{"formula": "LiCuCoF6", "sg": "#102", "xc": "HSE", "largest sphere-integrated Co moment magnitude [μB]": 3.18, "largest sphere-integrated Cu moment magnitude [μB]": 0.85, "largest sphere-integrated F moment magnitude [μB]": 0.14}
{"formula": "FeNb3Se10", "sg": "Pm", "xc": "r2SCAN+rVV10", "m(Fe) [μB]": 2.84}
{"formula": "LiMoO2(PO4)", "sg": "P21/c", "xc": "r2SCAN + SOC", "r²SCAN energy gap with spin-orbit interaction [eV]": 3.11}
{"formula": "Y4RuCu2Zn", "sg": "#166", "xc": "r²SCAN", "imaginary part of the dielectric constant due to interband transitions at 0.5 eV": 68, "imaginary part of the dielectric constant due to interband transitions at 0.75 eV": 45, "imaginary part of the dielectric constant due to interband transitions at 1 eV": 20, "imaginary part of the dielectric constant due to interband transitions at 1.25 eV": 12, "imaginary part of the dielectric constant due to interband transitions at 1.5 eV": 13, "imaginary part of the dielectric constant due to interband transitions at 2 eV": 13}